First-principles data

According to r2SCAN+rVV10, CH4 on wurtzite ZnO(0001) fluorinated with 5.6 nm⁻² bridging F (non-dissociative adsorption, θ = 0.92 nm⁻²) (remark: the slab has an unscreened polarization field) has a net Bader charge on the adsorbate of 0.02 e and a vacuum level shift on adsorption of -0.21 eV.
According to optB88-vdW//rev-vdW-DF2, Ti/Al3Ti(110) (adatom, Al-terminated surface, preadsorbed Al(CH3) at 5.7 nm⁻²) (periodic surface cell of 1.4 square nanometres) (remark: the same calculation in rev-vdW-DF2 missed its lab check on clean surfaces; the layer rearranges into a lower form than its reference; the search may have missed a lower arrangement of the layer) has a formation energy (against Ti(s)) of -0.10 eV and a change in adsorption energy from the clean surface (positive if weaker) of -0.89 eV.
According to PBEsol ΔSCF on r2SCAN+rVV10 geometries, a surface N atom (bonded to 5 Ti, and to Mg of the adsorbate; 0.1 Å above the adsorbate-free surface's top heavy atom) beside intact adsorbed MgCp2 on bare TiN(100) (coverage 0.86 per nm²) (remark: its lab check passed, but had no case like this; partly dissociated, with a bond stretched by over 18%) has a core-level N 1s binding energy (from the Fermi level, calibrated to one measured line) of 397.33 eV and a core-level N 1s binding-energy shift (relative to the substrate's own line) of -0.10 eV.
At the r2SCAN+rVV10 level, the reaction Al-O + H2 → Al-H + H-O of one molecule with one Al-O bond in a-Al2SiO5 (reaction at one typical 1.87 Å bond, where the attacked Al has 5 O ligands and the departing O binds 4 Al at 84°, 123° and 138° to that bond) (remark: this method missed its lab check on reaction energies; a learned potential made the glass; other bonds change too; the search is unsure in glasses with a metal) shows a free energy of reaction (each gas at 1 bar, 25 °C) of 2.81 eV, a free energy of reaction (each gas at 1 bar, 400 °C) of 3.32 eV and a free energy of reaction (each gas at 1 bar, 900 °C) of 4.02 eV.
According to r2SCAN ΔSCF on r2SCAN+rVV10 geometries, a C atom (in C2H5Zn; bonded to 2 H, C and Zn) of the adsorbed product of the step ZnEt2 → ZnEt* + Et* on bare Cu(100) (coverage 0.99 per nm²) (remark: its lab check passed, but had no case like this; the product may have lower forms) has a core-level C 1s binding energy (from the Fermi level, calibrated to one measured line) of 283.11 eV.
According to B3LYP-D4/C-PCM, the transition state in the aqueous oxidation of the Ge-Ge bond of GeH(GeH3)2-GeH3 (a cluster model of germanium) by H2O2 with NH3 (3 further explicit waters, etchant at 1 mol/L, its parts already together, one-step oxidation; at this point: 2 Ge-O bonds form, Ge-Ge breaks and O-O breaks) has a Ge-Ge distance (bond to the leaving group) of 2.574 Å, a magnitude of the imaginary frequency of 497 cm-1, a Ge-O distance (forming bond) of 2.332 Å and an angle between the forming bond and the bond to the leaving group of 53 degrees.
At the optB86b-vdW on r2SCAN geometries level, Li on Ni's site in Ni2Si in Pnma (the lowest of the inequivalent sites, rich limits set by the pure elements or spontaneous vacancies, ignoring other compounds) (remark: not checked against measurements) shows a solution energy (Ni-rich, Li from bulk Li) of 0.36 eV and a solution energy (Si-rich, Li from bulk Li) of -0.44 eV.
At the ωB97M-V/SMD//B3LYP-D4 level, HO2⁻-mediated Si–H bond oxidation of the Si model cluster Si(SiH3)3–H in water (extra explicit H2O: 6, etchant: 1 mol/L, mechanism: one-step oxidation) (remark: this method missed its lab check; probably too high, as this functional overestimates saddles with a long O-O bond) shows a Gibbs energy barrier at 25 °C (largest rise from the reactants or any minimum reached first) of 102.0 kJ/mol, a log10 of the Eyring rate per bond in s⁻¹ (25 °C, 1 mol/L of etchant) of -5.1 and a log10 of the second-order Eyring rate constant per bond in L mol⁻¹ s⁻¹ (25 °C, dilute limit) of -5.1.
At the transition-state theory with Eckart tunneling on r2SCAN-D4//ωB97X-D3(BJ) level, the gas-phase silylation NbH3Cp2 + SiH4 → NbH2(SiH3)Cp2 + H2 (remark: not checked against measurements; a lower saddle may exist) shows a log10 of the rate constant in cm³ molecule⁻¹ s⁻¹ (100 °C, high-pressure limit) of -40.6, a log10 of the rate constant in cm³ molecule⁻¹ s⁻¹ (200 °C, high-pressure limit) of -34.9, a log10 of the rate constant in cm³ molecule⁻¹ s⁻¹ (300 °C, high-pressure limit) of -31.1 and a log10 of the rate constant in cm³ molecule⁻¹ s⁻¹ (400 °C, high-pressure limit) of -28.4.
According to LAK on r2SCAN geometries, an O atom (bonded to 1 In, 1 Ga and 2 Zn; to 1 In, 1 Ga and 3 Zn without the defect; 3.12 Å from the defect) at an O vacancy holding two H (charge +2; as one H on metal and a hydroxyl; the missing O was bonded to 2 In and 2 Zn; nearest metals In at 2.1 Å, In at 2.2 Å, Zn at 2.6 Å, Zn at 3.1 Å and Zn at 3.2 Å) in amorphous In-Ga-Zn-O (In:Ga:Zn = 2:1:3) (remark: such values missed their lab check; a learned potential made the glass) has a quadrupole coupling C_Q of ¹⁷O of 0.54 MHz.
At the HSE06-D3(BJ) level, the band of the O-H stretch of weakly hydrogen-bonded OH bonded to Hf and Si (one mode per cell) at the reacting site after the step O-HfBr3* + H2S → O-HfBr2(SH)* + HBr (earlier: HfBr4 binds at O-H and loses Br as HBr) on α-cristobalite SiO2(101) with 4.9 single silanols per nm² (1.6 nm² cell) (remark: not checked against measurements; the product may have lower forms) shows an infrared intensity (per cell, field normal to the surface) of 1.8 km/mol.
At the HSE06 ΔSCF on r2SCAN+rVV10 geometries level, a Zr atom (in C4H14N2OZr; bonded to O and 2 N, and to 3 O of the surface) of the adsorbed product of the step O-Zr(NMe2)3* + H2O → O-Zr(NMe2)2(OH)* + HNMe2 (earlier: Zr(NMe2)4 binds at O-H and loses NMe2 as HNMe2) on amorphous Ta2O5 with 4.7 OH per nm² (coverage 0.79 per nm²) (remark: its lab check passed, but had no case like this; one small patch, and a learned potential made the glass; the surface is metastable, as it has a lower form; one NMe2 had taken a further hydrogen beforehand, which the equation doesn't show; its calibration, in a metal, may not carry over; the product may have lower forms; less sure for a transition metal in a compound) shows a core-level Zr 3d5/2 binding energy (from the vacuum level of the adsorbate-free surface, calibrated to one measured line) of 186.53 eV.
At the DD-PBE0 on HSE06 geometries level, the Ge-N pair (Ge_Al–N_i) in wurtzite AlN in #186 (net charge +1, electron spin 1/2, roughly Cs local symmetry) shows a net spin on all the Al atoms of 0.07 electrons, a net spin on all the Ge atoms of 0.00 electrons and a net spin on all the N atoms of 0.94 electrons.
At the HSE06-D3(BJ)//r2SCAN+rVV10 level, the etch step (*N)2(*NH)Si(NH2) + HF(g) → (*N)(*NH)SiF(NH2) + *NH (HF breaking the Si-N back bond (to *N), with a neighbouring group of the surface as the proton's relay) on amorphous Si3N4 with 4.3 NH2 and 4.3 NH per nm² (at the Si that starts bonded to N at 1.71, N at 1.71, N at 1.81 and N at 1.85 Å, whose 1.85 Å bond breaks, 1.16 nm² cell) (remark: r2SCAN+rVV10 missed its lab check on barriers; a higher saddle may lie on the way; its edge-sharing tetrahedra may be unusually reactive; one patch of a glass that a learned potential made; one site of one small amorphous model; the saddle covers only a later part of the step; the surface is metastable, as it has a lower form) shows an activation barrier (from an intermediate) of 1.02 eV and a transition-state energy (relative to the separated reactants) of 0.15 eV.
At the RPBE//rev-vdW-DF2 level, the conversion of adsorbed CH2CH(CH2)O and adsorbed oxygen into adsorbed CH2CH(CH)O and adsorbed OH on Pt(111) shows an activation barrier from the separately adsorbed reactants of 1.39 eV.
At the PBEsol on r2SCAN+rVV10 geometries level, a free-standing (101) film of 6 cation layers cut from tetragonal (P42/nmc) HfO2 (indexed on a 3.6 × 3.6 × 5.2 Å cell, with 2 H2O taken up on each face, doped with 1 Si for Hf per 45 Å² cell, dopants in the outermost cation layer at the face with the lower vacuum level before doping) (remark: not checked against measurements; includes the doped film's leaving its phase) shows a solution energy (taking up α-cristobalite and giving off monoclinic HfO2) of 0.184 eV per Si.